Simulation summary

crystal & system & functional & remark & Fermi level above the conduction band edge (undoped host with as many electrons in jellium) [eV] \\
\hline
Nb-doped InGaZnO$_{4}$ (R3m, 25% of Ga sites substituted, 3.1×10²¹ cm⁻³) & layered Ga/Zn ordering, periodically repeated neutral impurities of C$_{s}$ symmetry, r2SCAN lattice of the pure host crystal, spin-orbit coupling not included & HSE06 on r²SCAN geometries & not checked against measurements; another form is close in energy, and other methods may prefer it & 2.116 \\